Calculated properties

Crystal	Space group	Method	Remark	Result	experiment
RbHg2O2	#2	the RPA on formation and cohesion (on r2SCAN's orbitals)	-	ΔE_f^RPA -0.70 eV/atom	-
YNiPt	#74	the RPA on formation and cohesion (on r2SCAN's orbitals)	-	ΔE_f^RPA -0.86 eV/atom; RPA cohesive energy 5.56 eV/atom	-
alpha-Al2O3	R-3c	the RPA on formation and cohesion (on r2SCAN's orbitals)	-	ΔE_f^RPA -3.41 eV/atom; RPA cohesive energy 6.17 eV/atom	formation enthalpy -1675.7 kJ/mol (corundum, single crystal, 298.15 K, combustion calorimetry), cohesive energy 3052 kJ/mol (α, 0 K, from formation enthalpies)
Ti5CN4	#87	the RPA on formation and cohesion (on r2SCAN's orbitals)	from hcp Ti	ΔE_f^RPA -1.62 eV/atom	-
Al2SiO5	Pnnm	the RPA on formation and cohesion (on r2SCAN's orbitals)	-	ΔE_f^RPA -3.28 eV/atom; RPA cohesive energy 6.18 eV/atom	formation enthalpy -2576.8 kJ/mol (andalusite, 298.15 K)
LiCl	#194	the RPA on formation and cohesion (on r2SCAN's orbitals)	-	ΔE_f^RPA -2.08 eV/atom; RPA cohesive energy 3.38 eV/atom	LiCl (Fm-3m): formation enthalpy -408.6 kJ/mol (298 K), cohesive energy 165.2 kcal/mol
Al3BC3	Pnma	the RPA on formation and cohesion (on r2SCAN's orbitals)	-	ΔE_f^RPA -0.28 eV/atom; RPA cohesive energy 5.51 eV/atom	-
CrB2	#194	the RPA on formation and cohesion (on r2SCAN's orbitals)	-	ΔE_f^RPA -0.24 eV/atom; RPA cohesive energy 5.17 eV/atom	CrB2 (C32, hexagonal, P6/mmm): formation enthalpy -31 kcal/mol
ScAlO3 perovskite	#62	the RPA on formation and cohesion (on r2SCAN's orbitals)	-	ΔE_f^RPA -3.62 eV/atom; RPA cohesive energy 6.53 eV/atom	-
alpha-quartz SiO2	-	the RPA on formation and cohesion (on r2SCAN's orbitals)	-	ΔE_f^RPA -3.06 eV/atom; RPA cohesive energy 6.18 eV/atom	formation enthalpy -910.86 kJ/mol (low quartz, 298.15 K, fluorine combustion calorimetry), cohesive energy 434 kcal/mol (quartz)
InAlSi2S6	R3	the RPA on formation and cohesion (on r2SCAN's orbitals)	from fcc In	ΔE_f^RPA -0.84 eV/atom	-
α-hexacelsian (BaAl2Si2O8)	-	the RPA on formation and cohesion (on r2SCAN's orbitals)	-	ΔE_f^RPA -3.33 eV/atom; RPA cohesive energy 6.16 eV/atom	BaAl2Si2O8 (phase not stated): formation enthalpy -4222.1 kJ/mol, or -3.3661 eV/atom (298 K)
Al2ZrO5	#59	the RPA on formation and cohesion (on r2SCAN's orbitals)	from hcp Zr	ΔE_f^RPA -3.39 eV/atom	-
YCu4In	#186	the RPA on formation and cohesion (on r2SCAN's orbitals)	from fcc In	ΔE_f^RPA -0.31 eV/atom	-
La2PtSe	#63	the RPA on formation and cohesion (on r2SCAN's orbitals)	-	ΔE_f^RPA -1.57 eV/atom	-
Hf3GeC2	P63/mmc	the RPA on formation and cohesion (on r2SCAN's orbitals)	-	ΔE_f^RPA -0.95 eV/atom; RPA cohesive energy 7.13 eV/atom	-
dry ice (CO2)	-	the RPA on formation and cohesion (on r2SCAN's orbitals)	-	ΔE_f^RPA -1.38 eV/atom; RPA cohesive energy 5.39 eV/atom	-
Li2Al3AsS4	#119	the RPA on formation and cohesion (on r2SCAN's orbitals)	from grey As	ΔE_f^RPA -1.33 eV/atom	-
Ca5P8	#12	the RPA on formation and cohesion (on r2SCAN's orbitals)	-	ΔE_f^RPA -1.02 eV/atom; RPA cohesive energy 3.68 eV/atom	-
SrNi2As2	I4/mmm	the RPA on formation and cohesion (on r2SCAN's orbitals)	from grey As	ΔE_f^RPA -0.67 eV/atom	-
MgScHfTiO6	#146	the RPA on formation and cohesion (on r2SCAN's orbitals)	from hcp Ti	ΔE_f^RPA -3.42 eV/atom	-
CuNiF7	#2	the RPA on formation and cohesion (on r2SCAN's orbitals)	-	ΔE_f^RPA -1.27 eV/atom; RPA cohesive energy 2.67 eV/atom	-
AlOI	#29	the RPA on formation and cohesion (on r2SCAN's orbitals)	-	ΔE_f^RPA -2.20 eV/atom; RPA cohesive energy 4.49 eV/atom	-
NiPdSi	#189	the RPA on formation and cohesion (on r2SCAN's orbitals)	-	ΔE_f^RPA -0.57 eV/atom; RPA cohesive energy 4.67 eV/atom	-